First-principles data

Calculations on tetragonal Hf₃Os₂Bi₂ (space group No. 139) with r2SCAN yield a heat of formation of -0.48 eV atom⁻¹. With r2SCAN+U, we obtain for monoclinic CsLiNi₆Sb₂O₁₂ (space group No. 12) a heat of formation of -1.50 eV atom⁻¹. Calculations on rhombohedral ordered LuSb₀.₂₅As₀.₇₅ (space group No. 166) with r2SCAN+rVV10 yield a heat of formation of -1.57 eV atom⁻¹. With r2SCAN, we obtain for trigonal Ni₃InSn₄Sb (space group No. 164) a heat of formation of -0.14 eV atom⁻¹. With HSE06, we obtain for monoclinic Ir₂PtIn₂S₂ (space group No. 12) a heat of formation of -0.51 eV atom⁻¹. Calculations on monoclinic NiRhBi₄ (space group No. 14) with r2SCAN+rVV10 yield a heat of formation of -0.10 eV atom⁻¹. Calculations on PbHg10TcSe4S8 (space group P1) with r2SCAN+rVV10 yield a heat of formation of -0.19 eV atom⁻¹. With r2SCAN, we obtain for tetragonal NpNi₄As₂ (space group No. 136) a heat of formation of -0.56 eV atom⁻¹. With r2SCAN+rVV10, we obtain for tetragonal Ta₂S (space group No. 123) a heat of formation of -0.66 eV atom⁻¹. Calculations on orthorhombic K₂MgH₄ (space group No. 62) with HSEsol yield a heat of formation of -0.26 eV atom⁻¹. With r2SCAN, we obtain for tetragonal HfGaAl₂ (space group No. 123) a heat of formation of -0.39 eV atom⁻¹. With r2SCAN, we obtain for hexagonal Ti₃MoC₄ (space group No. 194) a heat of formation of -0.82 eV atom⁻¹. With r2SCAN, we obtain for rhombohedral Hf₉Ta₇N₂₄ (space group No. 146) a heat of formation of -1.58 eV atom⁻¹. Calculations on orthorhombic KCuNpS₃ (space group No. 63) with HSE06 yield a heat of formation of -1.55 eV atom⁻¹. Calculations on monoclinic Hg₂Ti₃Ta₂O₁₃ (space group No. 15) with r2SCAN+U yield a heat of formation of -2.67 eV atom⁻¹. With r2SCAN, we obtain for rhombohedral YbY₂HfSe₆ (space group No. 146) a heat of formation of -1.96 eV atom⁻¹. With r2SCAN, we obtain for Y5Zr16N24 (space group P-3m1) a heat of formation of -1.84 eV atom⁻¹. Calculations on triclinic Zr₃O₅(TeO₃) (space group No. 2) with r2SCAN yield a heat of formation of -3.02 eV atom⁻¹. Calculations on tetragonal MoZn₄In₇Sn₄P₁₆ (space group No. 81) with r2SCAN yield a heat of formation of -0.26 eV atom⁻¹. Calculations on tetragonal Mg₂Pd₂In (space group No. 127) with r2SCAN yield a heat of formation of -0.58 eV atom⁻¹. Calculations on monoclinic BaZr₄N₆ (space group No. 13) with r2SCAN yield a heat of formation of -1.75 eV atom⁻¹. Calculations on tetragonal Ti₃Ir₂Au₂ (space group No. 139) with r2SCAN yield a heat of formation of -0.71 eV atom⁻¹. With r2SCAN+rVV10, we obtain for tetragonal LiHg₂InTe₄ (space group No. 82) a heat of formation of -0.45 eV atom⁻¹. Calculations on trigonal Ir₃O (space group No. 147) with SCAN yield a heat of formation of 0.25 eV atom⁻¹.